Calculated properties

Within HSE06 (with PBE's spin-orbit coupling added), Cs3Ag3Bi2 (R-3m) (gap: HSE06, wavelength: 589, thickness: 500) is found to have a theoretical E_g^dir − E_g (with SOC) of 0.34 eV.
AgAlTe2 (I-42d) (gap: HSE06, wavelength: 589, thickness: 500) was studied in HSE06 (with PBE's spin-orbit coupling added), where its theoretical E_g^dir − E_g (with SOC) equals 0.00 eV.